Simulation summary

Crystal & Space group & Case & Method & Remark & Result \\
\hline
the gas-phase dissociative ionization e⁻ + YOBr → YBr⁺ + O + 2 e⁻ & - & - & CCSD(T)//ωB97X-D3(BJ) & not checked against measurements & thermodynamic energy threshold E$_{thr}$ at 0 K 13.22 eV \\
amorphous InGaZnO4 of low density (5.24 g/cm³) & - & O atom (neighbours Zn at 2.04 Å (which has 4 O), Zn at 2.05 Å (4 O), Zn at 2.13 Å (4 O), In at 2.16 Å (5 O); 3.33 Å from the defect) at an O vacancy holding one H (charge +1; as H on metal; the missing O was bonded to 2 Ga and 1 Zn; nearest metals Ga at 1.9 Å, Zn at 2.7 Å, Ga at 3.1 Å, Zn at 3.2 Å and Ga at 3.3 Å) & LAK on r2SCAN geometries & such values missed their lab check; a learned potential made the glass; the sign means little, as η is near 1 & ¹⁷O C_Q -1.98 MHz; electric-field-gradient (EFG) asymmetry η 0.94 \\
the gas-phase dissociative electron attachment e⁻ + [LiI]2 → LiI⁻ + LiI & - & - & PBE0-D3(BJ)//ωB97X-D3(BJ) & not checked against measurements & thermodynamic energy threshold E$_{thr}$ at 0 K 1.13 eV \\
gaseous TeO2Cl2 & - & name: dichlorodioxotellurium & ωB97M-V//ωB97X-D3(BJ) & - & adiabatic electron affinity EA_ad 3.53 eV \\
N vacancy near the interface of SiO$_2$ on the polar faces of GaN & - & 1.3 Å into the GaN from interface 1, the Ga face, (0001), of GaN against SiO2, at a site bonded to 4 Ga, Fermi level at the VBM of GaN, against N2 molecules & HSE06 & one site in one model; the defect moves or rebonds away from this site; includes a wider rearrangement of the stack; not converged with the cell's size; not checked against measurements & formation energy (q = +3) -3.39 eV; formation energy (q = +2) -1.35 eV \\
the aqueous cleavage of the Si-H bond of Si(OSiH3)3-H (a cluster model of silicon's native oxide) by H3PO4 & - & 3 further explicit waters, etchant at 1 mol/L, associative path & PBE0-D3(BJ)/SMD//B3LYP-D4 & this method missed its lab check & activation free energy at 25 °C (largest rise from the reactants or any earlier minimum) 97.8 kJ/mol; log10 of the reaction rate per bond in 1/s from the Eyring equation at 25 °C with 1 M etchant -4.3 \\
a single N adatom on Ta(110) & - & - & RPBE & the same calculation in r2SCAN+rVV10 missed its lab check on barriers & hopping diffusion barrier E$_{hop}$ along the lowest-barrier direction 1.268 eV \\
bare RuAl(110) & - & surface Ru atom (bonded to 6 Al and 4 Ru, and to F of the adsorbate; level with the adsorbate-free surface's top heavy atom) beside reacted CF (split into C (on Al and Ru) and F (on Al and Ru)), coverage 1.00 per nm² & r2SCAN on r2SCAN+rVV10 geometries & other products may be lower & Bader atomic charge q(Ru) in the electronic ground state -1.50 e; final-state Bader charge of Ru, including the core-hole charge -1.37 e \\
Ge:Hf$_{0.5}$Zr$_{0.5}$O$_2$ in the antipolar Pbca phase, 6.25 cation% Ge & - & clamped to the polar phase's (111) plane at +2% biaxial strain, in its own lowest orientation, one quasi-random Hf15Zr15Ge2O64 cell & PBEsol & not checked against measurements & energy relative to the polar o-phase (Pca2_1) film 34.0 meV per formula unit \\
aniline adsorbed on a free monolayer of WS2 & - & coverage 0.72 per nm², intact & r2SCAN+rVV10 & - & Bader charge on the adsorbate (net, positive for electron loss) 0.05 e; adsorption-induced vacuum level shift 0.04 eV \\
amorphous In-Ga-Zn oxide (In:Ga:Zn = 4:2:3) & - & metal with a share of the trapped electrons at interstitial H (charge -1; with two electrons trapped on metals) & r2SCAN & such values missed their lab check, which had only other elements; a learned potential made the glass; most sites may ionize in a larger cell; some sites include a lasting rearrangement of the glass; most sites are probably less stable than at charge +1 & absolute value of C_Q(¹¹⁵In), averaged over the 5 sites with 5-fold oxygen coordination 135 MHz \\
an extra Ir atom in amorphous Ta4N & - & relaxed from the largest voids, mean over sites & r2SCAN & this method missed its lab check; a learned potential made the glass; other atoms move most in some hops; single hops understate the barrier to diffusion & lowest single-hop migration barrier 2.25 eV; E$_{sol}$ at the saddle point of the easiest hop, referenced to bulk Ir 0.86 eV \\
Pt & Fm$\bar{3}$m & magnesium on a platinum site at a coherent twin boundary (CTB) on (111) & r2SCAN & this method missed its lab check & Δγ per 1% of sites (dilute random solution estimate) -2.9 mJ/m² \\
single W adatom on Ru(0001) covered by one pseudomorphic Re layer & - & - & r2SCAN+rVV10 & not checked against measurements; the added element's arrangement is assumed & hopping diffusion barrier E$_{hop}$ along the lowest-barrier direction 0.513 eV \\
amorphous ZrO2 on amorphous SiO2 & - & O atom (bonded to 2 Si at 1.57 Å with an angle of 173°; 6.1 Å into the amorphous SiO2 from the interface) in a stack & PBEsol ΔSCF on HSE06 geometries & atoms' shifts narrowly missed their lab check; one small model of the interface; includes this model's interface dipole & O 1s chemical shift from the average binding energy in the bulk-like region of the amorphous ZrO$_2$ 1.74 eV; initial-state O 1s CLS (vs. a-ZrO$_2$ interior average) -0.27 eV; final-state contribution to the O 1s core-level shift relative to the mean line inside the amorphous ZrO$_2$ 2.01 eV \\
gaseous NbF5(CO)⁻ & - & doublet, anion of: carbonylpentafluoroniobium & ωB97X-D3(BJ) & - & minimum center–ligand bond length r(Nb–F) 1.912 angstrom; longest centre–ligand distance r$_{max}$(Nb–F) 1.965 angstrom; distance between the niobium and carbon atoms 2.254 angstrom; narrowest C–Nb–F angle 78 deg; largest carbon–niobium–fluorine bond angle 180 deg; smallest angle subtended at niobium by two bonded fluorine atoms 87 deg \\